Simulation summary

Task: estimate the PET-OMAD-S (machine-learned potential) result for the molybdenum niobium nitride MoNb2N3 (space group Cm).
Answer: volume 10.4 Å³/atom